According to r2SCAN, tetragonal ZnCdO2 [P4/mmm] (ε_biax = +3.6% in the (100) plane) has a lattice parameter c of 4.677 Å, a calculated density of 7.243 g/cm3, a mean nearest-neighbour distance of 2.270 Å, a minimum distance from Cd to its nearest neighbors of 2.270 Å, a maximum distance from Cd to its first-shell neighbors of 2.339 Å and a perpendicular strain ε_⊥ along the (100) normal of -3.162 %.
At the PET-OMat-S+D3(BJ) (machine-learned potential) level, In4GaAs2Sb3 [Cm] shows a bulk modulus K of 47 GPa.
According to SevenNet-l3i5 (machine-learned potential), monoclinic SnCdZn4O6 [Cm] (remark: without LO-TO splitting) has a highest-frequency Γ mode without LO–TO splitting of 493 cm^-1.
At the PBE level, Ge2STe [Pm] (-1.6% biaxial strain in the (001) plane) (remark: without LO-TO splitting) shows a highest-frequency Γ mode without LO–TO splitting of 248 cm^-1.
At the optB88-vdW level, trigonal HfSSe [P-3m1] (remark: without LO-TO splitting) shows a highest-frequency Γ mode without LO–TO splitting of 310 cm^-1.
According to Stillinger-Weber (force field), monoclinic Cd4ZnHgTe6 [Pm] (uniaxially strained by +2.25% along [010]) has a strain energy of 2.744 meV/atom and a uniaxial tensile stress (negative in compression) of 1.209 GPa.
At the LDA level, rhombohedral Bi2Te3 [R-3m] shows a lowest optical phonon frequency at Γ (imaginary shown as negative) of 46.67 cm^-1.
At the HSE03 level, Ba2LaNbO6 [C2/m] (-0.8% biaxial strain in the (010) plane) shows a calculated smallest valence-to-conduction band gap at the same k-point of 4.449 eV.